Compound; Symmetry; System; Functional; Remark; Result
gas-phase dissociative ionization e⁻ + Fe(C4H6)(CO)3 → Fe(CO)3 + 1,3-C4H6⁺ + 2 e⁻; -; ligand: butadiene; ωB97M-V//ωB97X-D3(BJ); "not checked against measurements; the double hybrid and the other functionals disagree"; thermochemical threshold energy at 0 K 11.08 eV
am-InGaZnO₄; -; O atom (bonded to 1 In, 1 Ga and 1 Zn at 1.86 to 2.09 Å), defect-free quenched configuration #1; LAK on r2SCAN geometries; "such values missed their lab check; a learned potential made the glass"; quadrupole coupling C_Q of ¹⁷O 4.19 MHz
gas-phase abstraction Ir(EtCp)(chd) + CH3 → Ir(cyclo[C(CH2CH2)CHCHCHCH])(chd) + CH4; -; chd: 1,3-cyclohexadiene; PW6B95-D3(BJ)//ωB97X-D3(BJ); the same calculation in ωB97M-V missed its lab check on activation energies; activation enthalpy at 298 K (from separated reactants, doublet path) 45.2 kJ/mol
reaction MoO2Br2(g) + 3/2 HCHO(g) → Mo(s) + 3/2 CO2(g) + 2 HBr(g) + 1/2 H2O(g); -; -; ωB97M-V with measured sublimation enthalpies; this method missed its lab check; reaction enthalpy at 298 K -1.71 eV
C; Fd-3m; interstitial B, neutral, 1 unpaired electron, 1e20 defects/cm³; PBEsol (partly with r2SCAN force constants) + T-matrix and Boltzmann transport; "the same calculation in r2SCAN missed its lab check; leaves out scattering by the defect's spin or reorientation; from a small supercell, whose images affect the defect strongly"; "mean phonon-defect scattering rate from the force-constant change alone (4 THz) 0.84 ns⁻¹; mean phonon-defect scattering rate from the force-constant change alone (6 THz) 7.1 ns⁻¹; mean phonon-defect scattering rate from the force-constant change alone (8 THz) 94 ns⁻¹; mean phonon-defect scattering rate from the force-constant change alone (12 THz) 110 ns⁻¹; mean phonon-defect scattering rate from the force-constant change alone (16 THz) 150 ns⁻¹; mean phonon-defect scattering rate from the force-constant change alone (24 THz) 120 ns⁻¹"
MoO2I adsorbed on Si-terminated Mo3Si(110); -; -; detailed balance with unit sticking on RPBE//rev-vdW-DF2; the same calculation in rev-vdW-DF2 missed its lab check on binding energies; "log10 of the desorption rate constant in s⁻¹ (200 °C) -13.0; log10 of the desorption rate constant in s⁻¹ (300 °C) -7.4; log10 of the desorption rate constant in s⁻¹ (400 °C) -3.5"
tetragonal (P42/nmc) Hf₀.₅Zr₀.₅O₂ co-doped with Gd on 12.5% and Si on 6.25% of the cation sites, with compensating vacancies on 3.12% of the O sites; -; zero stress, one Hf₁₃Zr₁₃Gd₄Si₂O₆₂ special quasirandom structure (SQS); PBEsol; "the same calculation in r2SCAN+rVV10 missed its lab check; a more distorted form of the stress-free polar phase is lower; the tetragonal cell is distorted, and is tetragonal only on average"; energy relative to the polar Pca21 phase -55.0 meV per formula unit
polar orthorhombic (Pca21) ZrO2 with Al on 6.25% of the cation sites and W on 3.12% of the cation sites; -; stress-free, one quasi-random Zr29Al2WO64 cell, single domain, axis 1 the long one and 3 along the polarization as counted from fluorite; r2SCAN+rVV10; "not checked against measurements; uncertain, as one strain is very soft"; "piezoelectric constant d33 -3.8 pm/V; piezoelectric constant d31 -6.4 pm/V; piezoelectric constant d32 -3.6 pm/V; piezoelectric constant d15 -6.9 pm/V; piezoelectric constant d24 12.6 pm/V"
amorphous SiO2 with 4.1 OH per nm²; -; "etch step (*O)2SiF2 + HF(g) → (*O)SiF3 + *OH (HF breaking the Si-O back bond, with a neighbouring group of the surface as the proton's relay; once the site has reacted with 1 HF), at a site where one Si atom starts bonded to F at 1.57, F at 1.58, O at 1.59, O at 1.61 Å, 1.45 nm² cell"; r2SCAN+rVV10; "one patch of a glass that a learned potential made; one site of one small amorphous model; the surface is metastable, as it has a lower form"; "Si-F distance at the transition state (a bond that the reaction forms) 1.57 Å; O-H distance at the transition state (a bond that the reaction forms, shorter of two) 0.97 Å; O-H distance at the transition state (a bond that the reaction forms, longer of two) 1.43 Å; F-H distance at the transition state (a bond that the reaction breaks) 3.34 Å; O-H distance at the transition state (a bond that the reaction breaks) 1.14 Å; Si-O distance at the transition state (a bond that the reaction breaks) 2.75 Å"
H₂S on hydroxylated β-Ga₂O₃(010) with 5.8 μ1-OH and 5.8 bridging OH per nm²; -; adsorbed as the whole molecule, 0.73 per square nanometre; r2SCAN+rVV10; -; "deformation energy of the surface 0.29 eV; deformation energy of the adsorbate 0.01 eV; interaction energy of the deformed adsorbate and surface -0.92 eV; nonlocal dispersion term of the adsorption energy -0.21 eV; zero-point energy change on adsorption 0.08 eV; highest harmonic wavenumber of the adsorbate 2685 cm-1"
gas-phase dissociative ionization e⁻ + LaCl3(NCMe) → LaCl3⁺ + MeCN + 2 e⁻; -; NCMe: acetonitrile; B2GP-PLYP-D3(BJ)//ωB97X-D3(BJ); not checked against measurements; thermochemical threshold energy at 0 K 11.34 eV
bare W(110); -; "reaction HfCp(NMe2)3 → C11H22HfN3* + H* (by C-H scission; HfCp(NMe2)3 = (cyclopentadienyl)tris(dimethylamido)hafnium) at a full inhibitor layer of thiophene (bound by thiophene → C4H4S*; 2.7 per nm²), 1.48 nm² cell"; r2SCAN+rVV10; "not checked against measurements; a product has no bond to the surface, and might desorb"; reaction energy (from the separated reactants to the adsorbed products) -0.15 eV
reaction Al(acac)* → Al* + acac* on Al/Ir-terminated IrAl(110); -; acac: acetylacetonate; r2SCAN+rVV10//rev-vdW-DF2; the same calculation in rev-vdW-DF2 missed its lab check; activation barrier from the adsorbed reactant 2.70 eV
Cu₂O(100) with bridging OH at an areal density of 5.6/nm², standing in for copper's native oxide; -; "tetrakis(dimethylamido)hafnium adsorbed on a full inhibitor layer of bis(dimethylamino)dimethylsilane (bound by SiMe2(NMe2)2 + H* → SiC4H12N* + C2H7N; 1.4 per nm²), less one molecule per cell,, supercell area of 1.43 nm²"; transition-state theory on rev-vdW-DF2//r2SCAN+rVV10; "not checked against measurements; with estimated vibrations"; "Arrhenius activation energy of molecular desorption (250 °C) 1.10 eV; log10 of the rate constant of molecular desorption in s⁻¹ (150 °C) 9.2; log10 of the rate constant of molecular desorption in s⁻¹ (250 °C) 11.7"
monoclinic hafnium dioxide; P2₁/c, No. 14; (V_{O} + Sn_{Hf}) complex, O site, CN = 3 (Hf), d_avg = 2.08 Å, M = 0 μB (q = +2), 1 μB (q = +1), metastable at q = +1; HISS; "one charge is never the lowest (negative U); the host also self-traps holes; such barriers missed their lab check, and real ones can be far lower"; "classical capture barrier from the configuration-coordinate curves (hole capture at charge +1) 1.14 eV; Marcus capture barrier (hole capture at charge +1) 0.84 eV"
gas-phase dissociative electron attachment e⁻ + SnCl2(NMe3) → SnCl(NMe3) + Cl⁻; -; -; PBE0-D3(BJ)//ωB97X-D3(BJ); not checked against measurements; thermochemical threshold energy at 0 K 0.61 eV
Σ67 (337) CSL boundary with symmetric tilt about [1-10] in FCC rhodium; -; -; PBEsol; "the same calculation in r2SCAN missed its lab check; a lower structure may exist"; grain boundary energy 1.287 J/m²
amorphous In-Ga-Zn oxide (In:Ga:Zn = 1:3:6); -; "Ga atom (neighbours O at 1.84, 1.86 and 1.90 Å; nearest metal Zn at 2.68 Å; 3.86 Å from the defect) with the most spin in its sphere at an O vacancy holding one H (charge 0; as H on metal; the missing O was bonded to 1 Ga and 3 Zn; nearest metals Ga at 1.8 Å, Zn at 2.0 Å, Zn at 2.0 Å, Zn at 2.6 Å and In at 3.3 Å)"; HSE06 on r2SCAN geometries; "not checked against measurements; a learned potential made the glass; this method's Ga and In couplings were 30 to 70% too small in two measured radicals; the isotropic part lacks core polarization; this form is never the stable one in HSE06"; "isotropic ⁶⁹Ga hyperfine coupling 2244 MHz; principal ⁶⁹Ga hyperfine value (smallest in size) 2167 MHz; principal ⁶⁹Ga hyperfine value (middle in size) 2168 MHz; principal ⁶⁹Ga hyperfine value (largest in size) 2396 MHz"
Ru(0001) with no preadsorbed species; -; band of the Mo-Cl stretch of Cl bonded to Mo (one mode per cell) at the reacting site after the step MoO2Cl2 → MoOCl2* + O*, simulation cell of 1.0 nm²; rev-vdW-DF2; "such values missed their lab check in r2SCAN+rVV10; the product may have lower forms"; harmonic wavenumber 389 cm-1
initially bare α-Al2O3(0001), after adsorbing 0.7 HF per nm²; -; reaction HF(g) → HF(surface, split or whole), 1.37 nm² cell; HSE06//r2SCAN+rVV10; not checked against measurements; mean reaction energy (from zero up to this coverage) -2.26 eV
WSi₂ (tungsten silicide); I4/mmm, No. 139; C11b, (110)[1-11] shear at constant hydrostatic stress σh = 2 GPa (tensile), other σij relaxed, stress and strain referenced to the state under σh alone; PBEsol; -; "true shear stress (at 1.4% shear strain) 2.69 GPa; true shear stress (at 3.5% shear strain) 6.65 GPa; true shear stress (at 7% shear strain) 12.8 GPa; true shear stress (at 10.5% shear strain) 18.0 GPa; true shear stress (at 14% shear strain) 22.2 GPa; true shear stress (at 17.5% shear strain) 25.4 GPa"
aqueous conversion of [Cu(C2O4)(OH)(H2O)2]⁻ (square pyramidal, doublet, ligand bound by 2 carboxyl O) to [Cu(C2O4)(OH)(H2O)3]⁻ (octahedral, doublet, ligand bound by 2 carboxyl O); -; "balanced by liquid water; ligand, in any protonation state: oxalate"; ωB97M-V/SMD//B3LYP-D4 with 12 explicit outer waters and a learned potential's vibrations; "not checked against measurements; unsure by about 10 kJ/mol"; standard Gibbs energy change at 25 °C 2.0 kJ/mol
ferroelectric orthorhombic (Pca2_1) Hf₀.₅Zr₀.₅O₂(111) sandwiched between short-circuited Rh(111) electrodes; -; 8 cation planes thick, ordered alloy, fcc Rh strained to fit the film, abrupt single-domain model, polarization counted from cubic fluorite, at the interface that the polarization points toward; r2SCAN+rVV10; not checked against measurements; "distance from the film's outermost cations to the electrode's first plane 2.74 Å; buckling of the electrode's first plane 0.18 Å; Bader charge of the nearer half of the electrode -1.14 e/nm²; mean Bader charge of the film's outermost O -1.25 e; greatest height of the film's O beyond its outermost cations 0.78 Å"
In–Te pair (neutral atoms, isolated); -; lab energies for In on stationary Te, classical scattering off the repulsive wall of the lowest electronic state found; scalar-relativistic r2SCAN; not checked against measurements; "nuclear stopping cross section (at 190 eV) 524 eV Å²; nuclear stopping cross section (at 570 eV) 1030 eV Å²; nuclear stopping cross section (at 1900 eV) 1960 eV Å²; nuclear stopping cross section (at 5699 eV) 3170 eV Å²"